First-principles data

Task: estimate the GGA-PBEsol result for anatase TiO2 with 4 P for Ti and 1 Ti vacancy in 16 formula units (lowest arrangement found, stress-free, space group P1, the ideal anatase cell's axes a ≤ b) (remark: not checked against measurements).
Answer: a 3.750 Å, lattice parameter b 4.053 Å, c lattice parameter 9.679 Å, cell volume divided by the number of formula units 36.77 Å^3 and maximum angular distortion of the unit cell from 90° 0.8 deg

Task: estimate the GGA-PBEsol result for Y,Gd-codoped polar orthorhombic (Pca2_1) ZrO$_{2}$ with Y on 3.12% and Gd on 3.12% of the cation sites and compensating vacancies on 1.56% of the O sites (cell and ions relaxed to zero stress, single Zr$_{30}$YGdO$_{63}$ SQS cell) (remark: not checked against measurements).
Answer: lattice constant a 5.268 Å, lattice constant b 5.066 Å and c-axis lattice constant 5.100 Å

Task: estimate the DFT-LDA result for planar-constrained hexagonal h-GaN with 16.7% of the cations replaced by Zn and 16.7% by Hf (on a wurtzite-phase (0001) template at -2% epitaxial strain, single quasirandom Ga$_{32}$Zn$_{8}$Hf$_{8}$N$_{48}$ supercell) (remark: not checked against measurements).
Answer: lattice constant a 3.165 Å and c-axis lattice constant 5.221 Å

Task: estimate the r²SCAN result for SnCuCa (Imm2) (axes a < c < b).
Answer: a 4.575 Å, lattice parameter b 22.115 Å and c lattice constant 7.877 Å

Task: estimate the r²SCAN+rVV10 result for Hf$_{0.5}$Zr$_{0.5}$O$_{2}$:(Ca,W) in the polar Pca2₁ phase, on 3.12% and 3.12% of cation sites respectively (cell and ions relaxed to zero stress, single Hf$_{15}$Zr$_{15}$CaWO$_{64}$ SQS cell) (remark: not checked against measurements).
Answer: lattice constant a 5.255 Å, lattice constant b 5.043 Å and c-axis lattice constant 5.070 Å

Q: What does r²SCAN+rVV10 give for Zn+Sn co-substituted GaN in the zinc blende structure (cation site fractions: Zn 12.5%, Sn 12.5%) (cell and ions relaxed to zero stress, single Ga$_{36}$Zn$_{6}$Sn$_{6}$N$_{48}$ SQS cell) (remark: not checked against measurements)?
A: The lattice constant a is 4.555 Å.

Q: What does r²SCAN+rVV10 give for a perovskite-type SrTiO$_{3}$/SrHfO$_{3}$ superlattice with (110) interfaces (2/2 cation-layer sequence, fully relaxed, Pc symmetry, pseudocubic axes ordered a ≤ b) (remark: not checked against measurements)?
A: The a is 3.984 Å, the lattice parameter b is 3.984 Å, the c lattice parameter is 4.027 Å, the cell volume divided by the number of formula units is 63.91 Å^3, the average bond angle at the anions bridging octahedra is 162.9 deg and the maximum angular distortion of the unit cell from 90° is 0.1 deg.

Q: What does GGA-PBEsol give for cation-deficient wurtzite Zn$_{0.67}$Mg$_{0.33}$O with 2.08% of cation sites vacant to compensate La on 4.17% of cation sites (cell and ions relaxed to zero stress, single Zn$_{29}$Mg$_{16}$La$_{2}$O$_{48}$ SQS cell) (remark: not checked against measurements)?
A: The lattice constant a is 3.291 Å and the c-axis lattice constant is 5.138 Å.